* In at the Σ13 (320)[001] symmetric tilt grain boundary in fcc Cu, solute coverage of one atom per 0.69 nm²: PBEsol (remark: the same calculation in r2SCAN missed its lab check) solute binding energy at the most stable site relative to a substitutional site in bulk Cu, negative if bound -0.96 eV